First-principles data

r²SCAN predicts that a freestanding 0.87-nm-diameter nanowire oriented along the [0001] direction of tungsten carbide (WC) (space group P$\bar{6}$m2, #187) (16 atoms per repeat, as W8C8, 300 K, current along the wire) (remark: not checked against measurements; magnetic here, unlike the bulk, perhaps spuriously) has a ballistic Landauer conductance at μ − E$_F$ = -0.2 eV of 5.58 G₀, a ballistic Landauer conductance at μ − E$_F$ = -0.1 eV of 5.18 G₀, a ballistic Landauer conductance at μ − E$_F$ = +0.1 eV of 8.17 G₀ and a ballistic Landauer conductance at μ − E$_F$ = +0.2 eV of 8.30 G₀.